transition-state theory on optB88-vdW//r²SCAN+rVV10 gives the reaction O-H* + SiH2(NEt2)2 → O-SiH2(NEt2)* + HNEt2 (SiH2(NEt2)2 = bis(diethylamino)silane) at a full inhibitor layer of (dimethylamino)trimethylsilane (bound by SiMe3(NMe2) + H* → SiC3H9* + C2H7N; 2.8 per nm²), less one molecule per cell, on amorphous SiO2 with 4.1 OH per nm² (1.45 nm² cell, gas at 10 Pa) (remark: not checked against measurements; one patch of a glass that a learned potential made; the slab has a lower form; with estimated vibrations) an Arrhenius activation energy of the reaction from the adsorbed state at 250 °C of 0.54 eV, a log10 of the rate constant from the adsorbed state in s⁻¹ at 250 °C of 6.0, a log10 of the backward rate constant (s⁻¹) at 250 °C of 2.8, a log10 k$_{des}$ (k$_{des}$ in s⁻¹) for the gaseous product at 250 °C of 12.4 and a log10 of the fraction of impinging molecules that react at 250 °C of -4.3.